willemite-II Si3N4
functional: GFN1-xTB (tight binding)
relative total energy (P63/m phase taken as zero): 105.7 meV/atom

Ge3N4 [#220]
functional: DFT-PBE
relative total energy (P63/m phase taken as zero): 58.42 meV/atom